Calculated properties

r2SCAN run on amorphous InGaZnO4, Ga atom (with a share of the trapped electrons; neighbours O at 1.86, 1.88 and 1.97 Å; nearest metal Zn at 2.32 Å; 2.62 Å from the defect) at an O vacancy holding one H (charge -1; as H on metal; the missing O was bonded to 1 Ga and 2 Zn; nearest metals Zn at 1.9 Å, Ga at 2.0 Å, Zn at 2.1 Å, Ga at 2.6 Å and Zn at 2.9 Å) (remark: such values missed their lab check; a learned potential made the glass; metals trap two of the electrons, and in HSE06 such forms are almost never as stable as charge +1; includes a lasting rearrangement of the glass) finished: ⁷¹Ga quadrupole coupling constant (C_Q) = -24.9 MHz, quadrupole asymmetry parameter η = 0.86